First-principles data

When gallium selenide (GaSe) (Pnnm) is calculated with TASK, the optical absorption threshold at 10 per micron is 2.539 eV, the reflectivity at 589 nm is 30.02 %, the index of refraction at 589 nm is 3.424, the optical constant k at λ = 589 nm is 0.000, the index of refraction at 193 nm is 1.922 and the optical constant k at λ = 193 nm is 2.319. When GaSe (phase not stated) is measured, the refractive index is 3 (at 514 nm).

We ran evGW@r2SCAN on SnHfS4 (P-4m2) and found that its computed energy band gap is 2.4 eV.

When CrRh3 (Pm-3m) (+2.4% uniaxial strain along [111]) is calculated with MN15-L (remark: doubtful), the net magnetic moment μ is 0.5 μB/atom.

When Ag2HgGeSeTe3 (Ama2) is calculated with PET-OMat-S (machine-learned potential), the incompressibility is 38 GPa.

When Fe2Co2Al (R-3m) is calculated with PBEsol+DMFT, the computed energy band gap is 0.0 eV.

When Ba3Sc2Cr2As2O5 (I4/mmm) is calculated with PET-OMat-S (machine-learned potential), the Hill shear modulus is 39.34 GPa, the E_Hill is 103.1 GPa, the c11 is 137.7 GPa, the c12 is 67.81 GPa, the c13 is 71.74 GPa and the c33 is 119.0 GPa.

We ran PBEsol on Ga3In4As4Sb3 (R3m) (-1% biaxial strain in the (0001) plane) and found that its elastic strain energy is 2.180 meV per atom and its average in-plane stress (σxx + σyy)/2 (tensile > 0) is -1.210 GPa.

We ran PBEsol on InZnVF6 (P312) (spins alternating (10-10) planes) and found that its net magnetic moment μ is 0.0 μB/atom.

When W2Zr3 (I4/mmm) is calculated with r2SCAN+SOC, the enthalpy of formation is 0.2 eV per atom.

When WTi5C2 (Pm) is calculated with AM05 (remark: doubtful: it includes the strain energy of another functional's geometry), the enthalpy of formation is -0.4 eV per atom.

We ran PET-OMat-S (machine-learned potential) on hafnium disulfide (HfS2) (Pca21) and found that its Hill shear modulus is 43.55 GPa, its E_Hill is 113.8 GPa, its ν_VRH is 0.307, its isotropic aggregate VP is 4.809 km/s, its transverse sound velocity vt of the polycrystalline aggregate is 2.538 km/s and its Debye temperature from elastic wave velocities is 311.9 K.

We ran AM05 on NiMn (P4/mmm) (with the lattice vectors of MnPd) and found that its electronic density of states near the Fermi level (within about 0.4 eV) is 0.856 states/eV per atom and its maximum local spin moment is 3.694 μ_B.

When BiFeO4 (I41/a) (under 6 GPa pressure) is calculated with PBEsol+DMFT, the max. long-lived d moment (PM state) is 3.231 μ_B and the instantaneous d-shell moment (maximum over sites) is 3.481 μ_B.

When Ga4Se3S2 (C2/m) is calculated with LDA (remark: doubtful: it includes the strain energy of another functional's geometry), the enthalpy of formation is -0.5 eV per atom.

When Cu4Y2As5 (I4/mmm) (+1.6% strain along [110], no Poisson relaxation) is calculated with HSE06, the electronic density of states near the Fermi level (within about 0.4 eV) is 0.249 states/eV per atom, the elastic strain energy is 2.303 meV per atom and the uniaxial stress σ (positive in tension) is 2.441 GPa.

We ran r2SCAN+SOC on NiPt2Zr3Ge3 (P3m1) (biaxially strained by -1% in the (11-20) plane) and found that its atomic volume is 18 Å³/atom.